DFT results

Ta4N5 (I4/m), interstitial Al | r2SCAN meta-GGA (remark: sensitive to the k-mesh) | binding energy of one added Al atom: -0.71 eV | voltage for one added Al atom: -0.24 V
GaZr3C (No. 63), point defect Al(i) | r2SCAN meta-GGA (remark: with one Ga atom pushed out of its site, with the framework broken) | binding energy of one added Al atom: -2.72 eV
HoY3Fe4Ge8O28 (P1), interstitial Al | r2SCAN+U (remark: with one Fe atom pushed out of its site, with the framework broken) | binding energy of one added Al atom: 2.97 eV